Crystal; Case; Functional; Eckart tunneling factor at the highest transition state (100 °C); Eckart tunneling factor at the highest transition state (200 °C); Eckart tunneling factor at the highest transition state (300 °C); Eckart tunneling factor at the highest transition state (400 °C)
gas-phase addition MoO2(pentane-2,4-dionato)2 + HI → MoO(pentane-2,4-dionato)2(OH)I; acac: acetylacetonate; ωB97M-V//ωB97X-D3(BJ); 1; 1; 1; 1
gas-phase ligand exchange Hf(N(CH3)2)3Cp + Si2H6 → HfH(N(CH3)2)2Cp + CH3N(CH3)SiH2SiH3; -; ωB97M-V//ωB97X-D3(BJ); 1; 1; 1; 1
the gas-phase ligand exchange RuOF4 + SiCl4 → RuOClF3 + SiCl3F; -; ωB97M-V//ωB97X-D3(BJ); 1; 1; 1; 1
gas-phase silyl group transfer between GeCl4 and Si2Cl6 producing GeCl3SiCl3 and SiCl4; -; ωB97M-V//ωB97X-D3(BJ); 1; 1; 1; 1
vapor-phase oxidative addition (OA) step CoH(PF3)3 + H2 → CoH3(PF3)3; -; ωB97M-V//ωB97X-D3(BJ); 1; 1; 1; 1
gas-phase ligand-exchange reaction RuCl4 + SiH2I2 → RuCl3I + SiH2ClI; -; ωB97M-V//ωB97X-D3(BJ); 1; 1; 1; 1
protonolysis reaction SiH2I2(g) + CH3C(O)OH(g) → SiHI2OC(CH3)(O)(g) + H2(g); -; ωB97M-V//ωB97X-D3(BJ); 2.2; 1.6; 1.4; 1.3
protonolysis reaction Rh(CH3O)2F4(g) + CH3OH(g) → Rh(CH3O)3F3(g) + HF(g); -; ωB97M-V//ωB97X-D3(BJ); 1; 1; 1; 1
gas-phase protolysis Pt(CH3)(cod)I + HI → Pt(cod)I2 + CH4; cod: 1,5-cyclooctadiene; ωB97M-V//ωB97X-D3(BJ); 2.2; 1.6; 1.4; 1.3
protonolysis channel of the gas-phase WF6 + CH3C(O)OH reaction leading to W(CH3C(O)O)F5 + HF; -; ωB97M-V//ωB97X-D3(BJ) (ωB97X-V for some structures); 1; 1; 1; 1
the gas-phase protolysis VCl4 + (CH3)2NNH2 → V(CH3N(CH3)NH)Cl3 + HCl; -; ωB97M-V//ωB97X-D3(BJ); 1; 1; 1; 1
the gas-phase protolysis NiCl2 + HI → NiClI + HCl; -; ωB97M-V//ωB97X-D3(BJ); 1; 1; 1; 1